{"formula": "CaPtCuGa2", "sg": "I-4m2", "case": "(100) surface, 6.2 Å film", "xc": "r2SCAN+SOC", "average DOS within approximately ±0.2 eV of the Fermi level [states/eV per atom]": 0.461}
{"formula": "Ir6ZrHf", "sg": "P4/mmm", "case": "Ti atom occupying a Zr lattice site (Ti_Zr), 1-in-4 replacement", "xc": "PET-MAD-S 1.6 (machine-learned potential)", "substitution energy E_sub [eV]": 0.16}
{"formula": "Ti5NbC6", "sg": "P-3m1", "case": "Mg atom occupying a Ti lattice site (Mg_Ti) (site 1 of 3), 1-in-20 replacement", "xc": "DFT-r2SCAN", "substitution energy E_sub [eV]": 4.36}
{"formula": "Al2Ga3N2P3", "sg": "Cm", "case": "(010) facet, t_film = 5.3 Å", "xc": "r2SCAN+D4", "ionisation energy [eV]": 5.54}
{"formula": "PdIrCa3Sr2", "sg": "P-1", "xc": "SOGGA11", "average DOS within approximately ±0.4 eV of the Fermi level [states/eV per atom]": 0.497}
{"formula": "1T-TiS2", "sg": "P-3m1", "case": "Si atom occupying a Ti lattice site (Si_Ti), 1-in-9 replacement", "xc": "PET-MAD-S 1.6 (machine-learned potential)", "remark": "doubtful: it includes the strain energy of another functional's geometry", "substitution energy E_sub [eV]": 3.00}
{"formula": "Nb2CN", "sg": "Imm2", "case": "(100) facet, t_film = 6.0 Å", "xc": "DFT-PBEsol", "surface energy σ [J/m^2]": 3.03}
{"formula": "Ti3Ta5C8", "sg": "C222", "case": "Mg atom occupying a Ti lattice site (Mg_Ti) (site 2 of 2), 1-in-6 replacement", "xc": "DFT-r2SCAN", "substitution energy E_sub [eV]": 2.76}
{"formula": "PtSnO4", "sg": "I41md", "case": "(110) facet, t_film = 9.3 Å", "xc": "DFT-HSE06", "ionisation energy [eV]": 7.94}
{"formula": "Mo2V2STe7", "sg": "P3m1", "case": "Fe substituting for V (6-fold site), 1 in 6", "xc": "PBEsol+DMFT", "largest paramagnetic-state d-shell local moment at long times [μB]": 0.826, "max. d-shell μ_inst [μB]": 2.011}
{"formula": "Sc8C3NS3", "sg": "R-3m", "case": "neutral S self-interstitial (S_i), 30-atom supercell, referenced to the pure elements", "xc": "DFT-r2SCAN", "formation enthalpy [eV]": -4.55}
{"formula": "Al2Ag3La", "sg": "P6/mmm", "case": "Pb atom occupying an Al lattice site (Pb_Al), 1-in-12 replacement", "xc": "DFT-PBEsol", "average DOS within approximately ±0.4 eV of the Fermi level [states/eV per atom]": 0.582}
{"formula": "AuPt2Sc3", "sg": "P4/mmm", "case": "neutral Pt on the Au site (Pt_Au), 24-atom supercell, referenced to the pure elements", "xc": "TM", "remark": "doubtful: it includes the strain energy of another functional's geometry", "formation enthalpy [eV]": -0.65}
{"formula": "Ge6Si9Sb", "sg": "C2/m", "case": "well-separated dopants", "xc": "PET-OMat-S (machine-learned potential)", "energy of the pair relative to the two isolated defects [eV]": 0.143}
{"formula": "CdZn4O5", "sg": "I-4", "xc": "N12", "strong-absorption edge at α = 10 × 10⁴ cm⁻¹ [eV]": 2.455, "reflectivity at 589 nm [%]": 13.68, "refractive index n (λ = 589 nm)": 2.087, "optical constant k at λ = 589 nm": 0.376, "refractive index n (λ = 193 nm)": 1.971, "optical constant k at λ = 193 nm": 0.594}
{"formula": "AuCs5Br4", "sg": "I4/mmm", "case": "(001) facet, t_film = 18.0 Å", "xc": "DFT-HSE06", "⟨d_NN⟩ [Å]": 3.641, "vertical distance between the film's topmost and bottommost nuclei [Å]": 14.70, "shortest interatomic distance [Å]": 3.628}